{"compound": "GdScO3", "space_group": "P3m1, #156", "system": "m/n superlattice, m = 1, n = 1", "method": "MACE-MPA-0 (machine-learned potential)", "energy of formation [eV/atom]": -3.55}
{"compound": "WTe2", "system": "sheet", "method": "TPSS", "remark": "doubtful: it includes the strain energy of another functional's geometry", "energy of formation [eV/atom]": -0.05}
{"compound": "Co2NiPtCu4", "space_group": "P4mm", "system": "1 + 1 superlattice", "method": "PET-OMat-S (machine-learned potential)", "energy of formation [eV/atom]": 0.03}
{"compound": "ordered In0.5Ga0.5S", "system": "nanosheet", "method": "rVV10", "remark": "doubtful: it includes the strain energy of another functional's geometry", "energy of formation [eV/atom]": -0.58}
{"compound": "BaAl2Ga2", "space_group": "I4/mmm, #139", "system": "m/n superlattice, m = 1, n = 1", "method": "PBEsol", "energy of formation [eV/atom]": -0.37}
{"compound": "ordered Cs0.25K0.25Na0.5Au", "space_group": "Pmmm, #47", "system": "m/n superlattice, m = 2, n = 2", "method": "PBE", "energy of formation [eV/atom]": -0.25}
{"compound": "LiCuTa2O6", "space_group": "R-3, #148", "system": "m/n superlattice, m = 2, n = 2", "method": "PBEsol", "energy of formation [eV/atom]": -2.40}
{"compound": "TaWCN", "space_group": "P3m1, #156", "system": "m/n superlattice, m = 1, n = 1", "method": "PBE", "remark": "doubtful: it includes the strain energy of another functional's geometry", "energy of formation [eV/atom]": -0.07}